Calculated properties

When Mo$_2$SbS$_2$ (P2$_1$/m, No. 11) is calculated with r²SCAN, the states at Fermi level with spin-orbit coupling is 0.36 per eV per atom.

When BaSrIrGe (R3m) is calculated with r²SCAN+rVV10, the states at Fermi level with spin-orbit coupling is 0.79 per eV per atom.

When RhVTe$_4$ (Cm, No. 8) is calculated with r²SCAN+rVV10, the states at Fermi level with spin-orbit coupling is 0.47 per eV per atom.

When Ir$_2$CuAl$_4$ (R$\bar{3}$m, No. 166) is calculated with r²SCAN, the states at Fermi level with spin-orbit coupling is 0.18 per eV per atom and the cohesive energy with spin-orbit coupling is 5.19 eV/atom.

We ran r²SCAN+rVV10 on SnGe$_6$Te$_8$ (R$\bar{3}$, No. 148) and found that its states at Fermi level with spin-orbit coupling is 0.09 per eV per atom.

When hexagonal GST124 (R$\bar{3}$m, No. 166) is calculated with r²SCAN+rVV10, the states at Fermi level with spin-orbit coupling is 0.001 per eV per atom.

When SnNbS$_2$ (P6$_3$/mmc, No. 194) is calculated with r²SCAN, the states at Fermi level with spin-orbit coupling is 0.29 per eV per atom.

We ran r²SCAN on Ta$_6$CN$_2$ (P$\bar{3}$1m, No. 162) and found that its states at Fermi level with spin-orbit coupling is 0.30 per eV per atom and its cohesive energy with spin-orbit coupling is 7.83 eV/atom.

We ran r²SCAN on Sc$_4$BiS$_2$ (Cmcm, No. 63) and found that its states at Fermi level with spin-orbit coupling is 0.39 per eV per atom.

When CePdTl (P$\bar{6}$2m, No. 189) is calculated with r²SCAN, the states at Fermi level with spin-orbit coupling is 1.25 per eV per atom.

When Sb$_2$Te$_2$S (R$\bar{3}$m, No. 166) is calculated with r²SCAN+rVV10, the states at Fermi level with spin-orbit coupling is 0.001 per eV per atom.

When TaSeS (P3m1) is calculated with r²SCAN+rVV10, the states at Fermi level with spin-orbit coupling is 0.54 per eV per atom.

When SrZnSb$_2$ (Pnma, No. 62) is calculated with r²SCAN+rVV10, the states at Fermi level with spin-orbit coupling is 0.05 per eV per atom.

We ran r²SCAN+rVV10 on Ni2Te (P-3m1) and found that its states at Fermi level with spin-orbit coupling is 0.61 per eV per atom.

When Pt3AlO8 (R-3m) is calculated with r²SCAN+rVV10, the states at Fermi level with spin-orbit coupling is 0.41 per eV per atom and the cohesive energy with spin-orbit coupling is 4.68 eV/atom.

We ran r²SCAN on CaW$_2$O$_6$ (Pmn2$_1$, No. 31) and found that its states at Fermi level with spin-orbit coupling is 0.24 per eV per atom and its cohesive energy with spin-orbit coupling is 6.35 eV/atom.

We ran r²SCAN+rVV10 on Ta$_4$SeS (P4mm, No. 99) and found that its states at Fermi level with spin-orbit coupling is 0.51 per eV per atom.

We ran r²SCAN+rVV10 on germanium antimonide (P$\bar{3}$m1, No. 164) and found that its states at Fermi level with spin-orbit coupling is 0.13 per eV per atom.

When Ca$_2$PtAl (R3m, No. 160) is calculated with r²SCAN+rVV10, the states at Fermi level with spin-orbit coupling is 0.70 per eV per atom and the cohesive energy with spin-orbit coupling is 4.12 eV/atom.

When NbSiTe (P4/nmm) is calculated with r²SCAN+rVV10, the states at Fermi level with spin-orbit coupling is 0.43 per eV per atom.

We ran r²SCAN+rVV10 on VWTe$_4$ (Cm, No. 8) and found that its states at Fermi level with spin-orbit coupling is 0.32 per eV per atom.

We ran r²SCAN+rVV10 on In$_2$Te (P$\bar{3}$m1, No. 164) and found that its states at Fermi level with spin-orbit coupling is 0.32 per eV per atom.

We ran r²SCAN+rVV10 on Ca2IrZn (R3m) and found that its states at Fermi level with spin-orbit coupling is 0.67 per eV per atom and its cohesive energy with spin-orbit coupling is 3.55 eV/atom.

When Ta$_5$MnRu$_4$ (P4/mmm, No. 123) is calculated with r²SCAN, the states at Fermi level with spin-orbit coupling is 0.78 per eV per atom and the cohesive energy with spin-orbit coupling is 6.84 eV/atom.